{"compound": "tetragonal InPS4", "space_group": "I-4", "system": "pressurized to 3 GPa", "method": "PBEsol+D3(BJ)", "CBM effective mass [m_e]": 0.35}
{"compound": "hexagonal VSeTe", "space_group": "P-6m2", "system": "at the lattice parameters of MoSeTe", "method": "DFT (LDA)", "calculated energy band gap [eV]": 0.00}